* bismuth in P6₃/mmc, neutral lattice vacancy (V_Bi), 32-atom cell, from the pure elements: DFT (PBEsol) ΔEf 1.33 eV [lab value: Bi (rhombohedral, R-3m): vacancy formation energy = 0.35 eV]
* Ge₃S₂Se in Ima2: OFR2 (remark: doubtful: it includes the strain energy of another functional's geometry) GeS–GeSe mixing energy (Amm2 endmembers as reference) 2.383 meV/atom
* Ta4AlC3 in P63/mmc, Pd substituting for Ta (6-fold site), 12.5% Pd: DFT-LDA electronic DOS in a window of about ±0.4 eV centered on the Fermi energy 0.282 states/eV per atom
* AsMgPt in F4̄3m, (110) slab, 6.4 Å film: r2SCAN meta-GGA E_surf 1.00 J/m^2
* lithium metatitanate in C2/c, (010) slab, 8.6 Å film: r2SCAN meta-GGA conduction band minimum below the vacuum level 4.09 eV
* HfZr2TiS8 in Cm, neutral S vacancy (site 6 of 8), 24-atom cell: HLE16 (remark: doubtful: the moment doesn't fit the electron count, so bands are partly filled on this k-mesh) total magnetic moment per cell 1.767 Bohr magnetons, maximum site-projected spin moment 0.514 Bohr magnetons
* Al₂CrGa in I4/mmm, W-for-Cr substitution (W_Cr), 1 in 8: HSE06 hybrid DFT electronic DOS in a window of about ±0.4 eV centered on the Fermi energy 0.222 states/eV per atom, spin polarization near EF -5.27 %, total magnetic moment per cell 1.338 Bohr magnetons, maximum site-projected spin moment 3.519 Bohr magnetons
* Ni7Ag2 in P-31m, neutral Ni vacancy (next to 6 Ag and 6 Ni), 27-atom cell, Ni-rich: r2SCAN meta-GGA (remark: doubtful: it includes the strain energy of another functional's geometry) ΔEf 0.36 eV
* Ba₄GeSiTe₈ in Pm: HSE06 hybrid DFT volume per atom 38.4 Å³/atom
* BLa₂NiPd₄Pt in I4mm: MVS electronic DOS in a window of about ±0.4 eV centered on the Fermi energy 0.378 states/eV per atom
* PtRhTiZn in I4̄m2, (100) slab, 6.0 Å film: AM05 theoretical band gap Eg 0.00 eV
* CaF₆Mn in C2/m: DFT (PBEsol) lowest optical phonon frequency at Γ (imaginary shown as negative) -27.31 cm-1
* BiO₂Tb₂ in I4/mmm, (100) slab, 5.8 Å film: PET-OMat-S (machine-learned potential) E_surf 0.86 J/m^2
* Al₃La₃RhSn₂ in P6̄2m, (101̄0) slab, 19.3 Å film: r2SCAN meta-GGA electronic DOS in a window of about ±0.2 eV centered on the Fermi energy 0.454 states/eV per atom
* GeSi₄ in I4₁/amd, (001) slab, 13.7 Å film, hydrogen-capped: r2SCAN meta-GGA conduction band minimum below the vacuum level 3.87 eV
* Ga₂Se₃TeZn in C2: DFT-LDA harmonic mean of the directional hole effective masses 0.239 m_0